Formula; Method; Remark; Result
SrCaSi(001) covered by Ta2N(10-10); r2SCAN+rVV10 with HSE06 band edges; this method failed a lab check: a barrier's change between two metals on one substrate; "n-type barrier height 0.58 eV; p-type barrier height 0.26 eV"
Ag4SiO4(101) covered by TiRe(111); r2SCAN+rVV10 with HSE06 band edges; this method failed a lab check: a barrier's change between two metals on one substrate; "n-type barrier height 0.78 eV; p-type barrier height 1.02 eV"
Sr0.7Dy0.3O1.15 in contact with 4H-SiC; r2SCAN with hybrid band edges; "a learned potential made the glass; this method failed a lab check: barrier for electrons; 4f levels left out"; conduction band offset (Sr0.7Dy0.3O1.15 relative to 4H-SiC) -0.61 eV
VSn2 on β-Ga2O3(100); r2SCAN with HSE06 band edges; this method failed its lab check; "n-type barrier height 1.15 eV; p-type barrier height 3.04 eV"
1L GaS in contact with Ru(10-11); r2SCAN+rVV10 with HSE06 band edges; this method failed a lab check: a barrier's change between two contacts, against spectra; "n-type barrier height 0.861 eV; p-type barrier height 2.413 eV"
Rh2Si/CdZnTe2(001) Schottky junction; r2SCAN with HSE06 band edges; "this method failed a lab check: a barrier's change between two contacts on one III–V crystal; this method failed a lab check: a barrier's change between two nitrides or other such compounds on Si or Ge"; "n-type barrier height 1.01 eV; p-type barrier height 0.47 eV"
Sr(111) on YF3(010) (β-YF3 structure); r2SCAN+rVV10 with HSE06 band edges; -; n-type barrier height 2.11 eV
PbZrO3(001) covered by FeAl3Si2(001); r2SCAN+rVV10 with HSE06 band edges; this method failed a lab check: a barrier's change between two metals on one substrate; "n-type barrier height 0.01 eV; p-type barrier height 3.52 eV"
Hf0.8Ti0.2O1.71N0.19 in contact with GaN; r2SCAN with hybrid band edges; "a learned potential made the glass; this method failed a lab check: barrier for electrons"; conduction band offset (Hf0.8Ti0.2O1.71N0.19 relative to GaN) 0.955 eV
amorphous Al0.8Ti0.2O1.6 on monolayer MoSe2; r2SCAN with hybrid band edges; "a learned potential made the glass; this method failed its lab check"; "conduction band offset (Al0.8Ti0.2O1.6 relative to MoSe2) 1.258 eV; valence band offset (MoSe2 relative to Al0.8Ti0.2O1.6) 3.256 eV"
monolayer WSSe (Se side down) on TiN(100); r2SCAN+rVV10 with HSE06 band edges; this method failed a lab check: a barrier's change between two contacts, against spectra; "n-type barrier height 0.278 eV; p-type barrier height 1.652 eV"
orthorhombic SrZrO3(001) covered by NbAs2(001); r2SCAN+rVV10 with HSE06 band edges; this method failed a lab check: a barrier's change between two metals on one substrate; "n-type barrier height 0.95 eV; p-type barrier height 4.35 eV"